Formula  Symmetry  expt.  Theory  Remark  Calculated least direct gap [eV]
potassium triselenide (K2Se3)  #36  -  HSE06  -  1.62
AgCa2YS4  #10  -  HSE06  -  2.43
HgSb2S4  C2/m  -  HSE06  -  1.72
alpha-zirconium nitride iodide  #59  -  HSE06  -  2.16
Be2Os(CN)6  #71  -  r2SCAN  -  3.81
barium hexafluoroplumbate (BaPbF6)  #67  -  r2SCAN+rVV10  -  3.43
tin selenide (SnSe)  #198  SnSe (Pnma): smallest direct gap 1.3 eV  HSE06  -  0.48
HoCO2N  Cc  -  r2SCAN  4f levels left out  4.42